Computed values

1. Hf2GaN [P63/mmc, #194], uniaxial [1-100] strain of +1.5%: r2SCAN meta-GGA (remark: doubtful) D(E) averaged from about 0.2 eV below to about 0.2 eV above EF 0.290 states/eV per atom
2. LaFe2SiP [I4mm, #107]: DFT (PBEsol) D(E) averaged from about 0.2 eV below to about 0.2 eV above EF 0.589 states/eV per atom, modulus of rigidity (Hill average) 91.05 GPa, E_VRH 221.8 GPa, elastic tensor component C11 286.8 GPa, elastic tensor component C12 99.32 GPa, elastic tensor component C13 86.43 GPa
3. InAu2Bi [Pm, #6], pressurized to 4 GPa: r2SCAN meta-GGA D(E) averaged from about 0.2 eV below to about 0.2 eV above EF 0.368 states/eV per atom, mean magnitude of the group velocity on the Fermi surface 10.04 10⁵ m/s
4. Sc2RuAl [Fm-3m]: DFT (PBEsol) D(E) averaged from about 0.2 eV below to about 0.2 eV above EF 0.550 states/eV per atom, mean magnitude of the group velocity on the Fermi surface 4.676 10⁵ m/s, orientationally averaged unscreened plasma frequency 4.392 eV, direction-averaged resistivity scaling figure of merit (ρ0λ) 12.29 10⁻¹⁶ Ω m²
5. BiSbTe [C2/m, #12], pressurized to 1 GPa: rev-vdW-DF2 D(E) averaged from about 0.2 eV below to about 0.2 eV above EF 0.220 states/eV per atom
6. Zr2VZn [P4/mmm, #123]: TM D(E) averaged from about 0.2 eV below to about 0.2 eV above EF 1.423 states/eV per atom, mean magnitude of the group velocity on the Fermi surface 2.620 10⁵ m/s
7. C40 tantalum digermanide, sheared by +2.25% between the [0001] and [1-100] axes: r2SCAN meta-GGA D(E) averaged from about 0.2 eV below to about 0.2 eV above EF 0.347 states/eV per atom, total energy per atom referenced to zero strain 2.791 meV atom⁻¹, shear stress τ 2.487 GPa
8. Sc3LiIn3Si2 [P-62m, #189], constrained to the Sc3CuIn3Si2 lattice: r²SCAN+D3(BJ)-ATM+SOC D(E) averaged from about 0.2 eV below to about 0.2 eV above EF 0.419 states/eV per atom
9. Ta3Ti2 [I4/mmm, #139]: r2SCAN meta-GGA D(E) averaged from about 0.2 eV below to about 0.2 eV above EF 1.864 states/eV per atom, orientationally averaged unscreened plasma frequency 6.093 eV, ħω_p,ab 6.504 eV, unscreened plasma frequency along c 5.172 eV, direction-averaged resistivity scaling figure of merit (ρ0λ) 5.206 10⁻¹⁶ Ω m², in-plane ρ0 × λ (⊥ c) 4.538 10⁻¹⁶ Ω m²
10. NbWIr2 [Pmmm]: r2SCAN meta-GGA D(E) averaged from about 0.2 eV below to about 0.2 eV above EF 0.639 states/eV per atom, mean magnitude of the group velocity on the Fermi surface 6.139 10⁵ m/s, orientationally averaged unscreened plasma frequency 7.639 eV, direction-averaged resistivity scaling figure of merit (ρ0λ) 6.583 10⁻¹⁶ Ω m²
11. PdZn3N [Pm-3m, #221]: r²SCAN+rVV10 D(E) averaged from about 0.2 eV below to about 0.2 eV above EF 0.351 states/eV per atom
12. tungsten diphosphide [C2/m, #12], -1.5% (100) biaxial strain: HSE06 hybrid DFT D(E) averaged from about 0.2 eV below to about 0.2 eV above EF 0.167 states/eV per atom, total energy per atom referenced to zero strain 8.980 meV atom⁻¹, half-trace of the in-plane stress tensor (compression negative) -6.837 GPa
13. LaCoP [I41md, #109], -0.8% (001) biaxial strain: r²SCAN+SOC D(E) averaged from about 0.2 eV below to about 0.2 eV above EF 0.958 states/eV per atom, total energy per atom referenced to zero strain 1.275 meV atom⁻¹, half-trace of the in-plane stress tensor (compression negative) -1.484 GPa
14. Nb2Ru2CN [Pm, #6]: HSE06 hybrid DFT D(E) averaged from about 0.2 eV below to about 0.2 eV above EF 0.352 states/eV per atom
15. ScHfZr3 [Cm], +1.6% biaxial strain in the (001) plane: DFT (PBEsol) D(E) averaged from about 0.2 eV below to about 0.2 eV above EF 1.466 states/eV per atom, total energy per atom referenced to zero strain 4.880 meV atom⁻¹, half-trace of the in-plane stress tensor (compression negative) 2.053 GPa
16. TaAu5 [C2/m, #12]: DFT-LDA D(E) averaged from about 0.2 eV below to about 0.2 eV above EF 0.442 states/eV per atom